Calculated properties

At the HSE06-D3(BJ)//r²SCAN+rVV10 level, the reaction C2H5* → H* + C2H4(g) (β-hydride elimination; the group's β H atom goes to the As atom that bore the alkyl) at the two atoms of one dimer (As-C2H5 and bare As) on otherwise clean AlAs(001)-c(4×4)β (the dimer is the middle one of its block, 1.28 nm² cell) (remark: not checked against measurements; other bonds change too; the surface rearranged as it relaxed) shows an activation energy from the start of the reaction path of 2.02 eV and an energy barrier of the reverse surface reaction, from adsorbed products of 0.66 eV.

At the transition-state theory on HSE06-D3(BJ) on r²SCAN+rVV10 geometries level, one Cl guest atom on suspended monolayer graphene with a V2 vacancy in which the 4 rim carbons are replaced by N (remark: not checked against measurements; a lower site may be missing; the atom probably desorbs more easily than it passes; rough, by a factor of ten or more; no tunnelling) shows a base-10 logarithm of the through-sheet barrier-crossing rate in s⁻¹ (from the landing position, 25 °C) of -44.4 and a base-10 logarithm of the through-sheet barrier-crossing rate in s⁻¹ (from the landing position, 400 °C) of -13.3.

At the HSE06 on r²SCAN geometries level, an O atom (bonded to 1 In and 2 Ga; 2.65 Å from the defect) at an O vacancy holding one H (charge +1; as H on metal; the missing O was bonded to 3 In and 1 Ga; nearest metals Ga at 1.9 Å, In at 2.3 Å, In at 2.6 Å, In at 2.7 Å and Ga at 3.6 Å) in amorphous InGaO_x (In/Ga = 1/1) (remark: such values missed their lab check; a learned potential made the glass) shows a ¹⁷O QCC (C_Q) of 5.12 MHz.

According to r²SCAN+rVV10, the etch reaction 1/2 Cu2O(s) + HCl(g) + 2 pyridine(g) → CuCl(py)2(g) + 0.5 H2O(g) (py = pyridine) of bulk Cu2O (Pn-3m) has an overall reaction energy per removed atom of -0.78 eV.